Calculated properties

formula; case; method; remark; initial-state In 1s binding-energy shift (relative to its element's mean in the defect-free film) [eV]; initial-state In 1s binding-energy shift (relative to the same atom without the defect) [eV]
a-InGaZnO4 model prepared by cooling at 270 K/ps; "In atom (bonded to 4 O; 3.71 Å from the defect) at an O vacancy (charge +2; the missing O was bonded to 1 In, 2 Ga and 1 Zn; nearest metals Ga at 2.1 Å, In at 2.2 Å, Ga at 2.3 Å, Zn at 2.4 Å and Ga at 3.6 Å)"; r2SCAN meta-GGA; "not checked against measurements; a learned potential made the glass; without the cell's charged background, about 0.2 eV higher per unit of positive charge; with the core hole its sign may differ"; 0.60; 0.10